First-principles data

Ti3SeS5 in P31m | MACE-MPA-0 (machine-learned potential) (remark: doubtful: it includes the strain energy of another functional's geometry) | E$_{mix}$ (ref. TiSe$_2$ and TiS$_2$, both P$\bar{3}$m1) -8.783 meV atom⁻¹